Simulation summary

Calculations on a (111)-oriented surface of cubic ZrPt3 (film 9.2 angstroms in thickness) with r²SCAN yield a vacuum work function of 5.1 eV.
With GGA-PBEsol, we obtain for a (110)-oriented surface of PtNi2CuAl4 [#99] (film 6.2 angstroms in thickness) a vacuum work function of 4.8 eV.